{"compound": "MgHfNi4", "space_group": "F-43m", "method": "HSE06", "remark": "without LO-TO splitting", "top optical phonon [cm-1]": 360}
{"compound": "CdHg5S2Te4", "space_group": "P3m1", "method": "r2SCAN", "elastic constant C44 [GPa]": 11.79, "Poisson's ratio (Hill average)": 0.359, "longitudinal speed of sound in a polycrystal [km/s]": 2.912, "transverse speed of sound in a polycrystal [km/s]": 1.365, "elastic Debye temperature [K]": 143.7}
{"compound": "LuHfNO2", "space_group": "Imma", "method": "mBJ", "onset of strong absorption (10 per μm) [eV]": 4.148, "reflectance at 589 nm [%]": 15.69, "refractive index at 589 nm": 2.312, "extinction coefficient at 589 nm": 0.001, "refractive index at 193 nm": 2.248, "extinction coefficient at 193 nm": 1.137}
{"compound": "Ti2CuAl4", "space_group": "R-3m", "method": "PBEsol", "density of states within about 0.2 eV of the Fermi level [states/eV per atom]": 0.690}
{"compound": "L12 Ni3Fe", "space_group": "Pm-3m", "method": "PET-OMat-S (machine-learned potential)", "longitudinal speed of sound in a polycrystal [km/s]": 5.739, "transverse speed of sound in a polycrystal [km/s]": 3.298, "elastic Debye temperature [K]": 490.3, "lab value": "Ni3Fe (phase not stated): Debye temperature = 400 K (calorimetric, approximate value, specific heat)"}
{"compound": "Zr4C3O", "space_group": "R-3m", "method": "SevenNet-0 (machine-learned potential)", "energy of formation [eV/atom]": -1.3}
{"compound": "nitrosyl bromide", "space_group": "Pnma", "method": "GW (G0W0@r2SCAN)", "calculated smallest direct gap [eV]": 2.448}
{"compound": "MgPdAu6", "space_group": "I4/mmm", "method": "TPSS", "energy of formation [eV/atom]": -0.2}
{"compound": "TaRu8", "space_group": "I4/mmm", "system": "[001] axis strained uniaxially by +1%", "method": "MVS", "density of states within about 0.2 eV of the Fermi level [states/eV per atom]": 1.132}
{"compound": "monoclinic copper germanium sulfide", "system": "(100) in-plane biaxial strain of -2%", "method": "SevenNet-0 (machine-learned potential)", "volume [Å³/atom]": 18}
{"compound": "SnGeSi3", "space_group": "C2/m", "method": "MACE-MPA-0 (machine-learned potential)", "energy of formation [eV/atom]": 0.1}
{"compound": "Sc2Ni2S7", "space_group": "Fd-3m", "method": "r2SCAN", "density of states within about 0.4 eV of the Fermi level [states/eV per atom]": 0.329}